DFT results

When a (110)-oriented surface of cubic Co2CuNb (Fm-3m, cubic) (d_slab = 10.2 Å) is calculated with vdW-DF2, the calculated energy gap is 0.00 eV.